amorphous phase of In-Ga-Zn-O with 4:1:1 cation stoichiometry, Ga atom (neighbours O at 1.89, 1.93, 1.94 and 2.05 Å; H at 1.63 Å; nearest metal Zn at 3.18 Å; 1.63 Å from the defect) at an O vacancy holding one H (charge -1; as H on metal; the missing O was bonded to 2 In and 2 Ga; nearest metals Ga at 1.8 Å, Ga at 2.2 Å, In at 2.3 Å, In at 2.3 Å and Ga at 3.4 Å)
functional: r²SCAN ΔSCF
remark: not checked against measurements; a learned potential made the glass; the structure isn't a minimum in HSE06; it may ionize in a larger cell; metals trap two of the electrons, and in HSE06 such forms are almost never as stable as charge +1; without the cell's charged background, about 0.2 eV higher per unit of positive charge
Ga 2p core-level shift (CLS) from the mean Ga binding energy in the pristine film: -0.05 eV

β-gallium sesquioxide, H_{i}-O_{i}, charge -1, atom: Ga with 5 O at 1.88 to 1.94 Å, 1.9 Å from the defect
functional: PBEsol ΔSCF on r²SCAN geometries
remark: such values missed their lab check, which had only other elements
Ga 2p core-level shift relative to the same site in the perfect crystal: -0.81 eV
Ga 2p XPS chemical shift vs. the mean of all gallium sites in the defect-free crystal: -0.74 eV

a-InGaZnO4 (cooling rate 3 K/ps), Ga atom (neighbours O at 1.87, 1.93, 1.98, 1.99 and 2.07 Å; nearest metal Ga at 2.90 Å), pristine, quenched model 4
functional: LAK ΔSCF on r²SCAN geometries
remark: not checked against measurements; a learned potential made the glass
Ga 2p core-level shift (CLS) from the mean Ga binding energy in the pristine film: 0.41 eV

amorphous phase of In-Ga-Zn-O with 1:1:2 cation stoichiometry, Ga atom (with a share of the trapped electrons; neighbours O at 1.84, 1.89 and 1.98 Å; nearest metal Zn at 2.45 Å; 2.1 Å from the defect) at an O vacancy (charge 0; the missing O was bonded to 1 In, 1 Ga and 2 Zn; nearest metals Zn at 1.8 Å, Ga at 2.1 Å, In at 2.5 Å, Zn at 2.6 Å and Zn at 2.9 Å)
functional: LAK ΔSCF on r²SCAN geometries
remark: not checked against measurements; a learned potential made the glass
Ga 2p core-level shift (CLS) from the mean Ga binding energy in the pristine film: -0.80 eV